Computed values

formula	symmetry	theory	result
LiRuO$_{4}$	Cmcm, orthorhombic	HSE06	calculated minimum direct band gap 1.28 eV
K$_{3}$Ag$_{2}$MnCl$_{8}$	P-3m1, trigonal	r2SCAN+U+rVV10	saturation magnetization 0.12 T; degree of spin polarisation at the Fermi energy 100 %
SrMgAg$_{4}$	F-43m, cubic	r2SCAN	unscreened Drude plasma energy 5.04 eV; lowest plasmon energy 9.39 eV; plasmonic quality factor −ε$_{1}$/ε$_{2}$ at 633 nm 1.5; solar absorptance α$_{s}$ (opaque) 25 %; daylight transmittance of a 10 nm film 43 %; mean ε2 over 800–2500 nm (interband only, no Drude term) 32
MnRh$_{5}$Zn$_{2}$	I4/mmm, tetragonal	r2SCAN	DOS(E$_{F}$) 0.82 per eV per atom